Sb₂STe₂ (No. 8) was studied in r2SCAN+D3(BJ), where its shortest bond length from Te to its first coordination sphere equals 2.803 Å and its largest Te–ligand distance in the first coordination shell equals 3.322 Å.